First-principles data

Compound & Case & Theory & Remark & Reaction energy before product desorption, relative to the separated reactants [eV] \\
\hline
pristine Ru(0001) & reaction Hf(NMe2)4 → Hf(NMe2)3* + NMe2* (Hf(NMe2)4 = tetrakis(dimethylamido)hafnium) at a full inhibitor layer of benzenethiol (bound by PhSH → C6H5* + S* + ½ H2; 1.9 per nm²), A = 1.57 nm² per cell & optB88-vdW//r2SCAN+rVV10 & not checked against measurements; the inhibitors move aside, over an unknown barrier & -0.27 \\